Computed values

At the HSE06 level, the (001) surface of wolframite-type iron(II) molybdate (9.8 Å film) (remark: doubtful: the cells may be in different spin or electronic states, so their differences needn't come from the stated change) shows a calculated bandgap of 0.88 eV.
According to r²SCAN, a Ga<sub>2</sub>Mg<sub>3</sub>Rh(010) slab (Immm, No. 71) (thickness t = 8.8 Å) has a calculated bandgap of 0.00 eV.
At the MS-B86bl level, Cd<sub>3</sub>Cu<sub>2</sub>PtY<sub>3</sub> (P-62m, No. 189) shows a heat of formation of -0.49 eV atom⁻¹.
According to HSE12s, neutral antisite Nb on the Te sublattice (Nb<sub>Te</sub>) (next to 3 Cu and 1 Nb) in Cu<sub>6</sub>NbTe<sub>8</sub>W (P-4m2, No. 115) (32-atom supercell) has an electronic DOS in a window of about ±0.4 eV centered on the Fermi energy of 0.379 states/eV per atom.
At the LDA level, AsNp (Fm-3m, No. 225) shows a net magnetic moment μ of 1.84 μB per atom.
According to HSE06, the (110) surface of In3Ga2Te5 (I4/mmm) (6.1 Å film) (remark: doubtful: the k-mesh, or the interpolation on it, may be too coarse) has an electronic DOS in a window of about ±0.2 eV centered on the Fermi energy of 0.317 states/eV per atom.
According to r²SCAN, the (100) surface of Ti4N5 (I4/m) (9.9 Å film) has a specific surface energy of 1.54 J/m2.
According to HSE06, the (010) surface of Sc2MnRh3 (Cmmm) (13.1 Å film) has a calculated bandgap of 0.00 eV.
At the HSE06 level, a CuScSe<sub>2</sub>(11-20) slab (P3m1, No. 156) (thickness t = 11.7 Å) shows an average nearest-neighbor distance of 2.456 angstrom, a geometric slab thickness excluding atomic radii of 10.14 angstrom and a minimum nearest-neighbour distance of 2.375 angstrom.
At the vdW-DF-cx level, the (11-20) surface of Co2NiCu3 (P3m1) (7.4 Å film) shows a net magnetic moment μ of 0.64 μB per atom.
According to vdW-DF2, neutral antisite Zn on the Pd sublattice (Zn<sub>Pd</sub>) (13-fold site) in AgPd<sub>5</sub>Zn<sub>4</sub> (P4/mmm, No. 123) (40-atom supercell) has an electronic DOS in a window of about ±0.4 eV centered on the Fermi energy of 0.272 states/eV per atom.
According to TASK, an ordered Mg<sub>0.2</sub>Zn<sub>0.8</sub>O(010) slab (Immm, No. 71) (thickness t = 4.3 Å) has an ionization energy of 4.77 eV.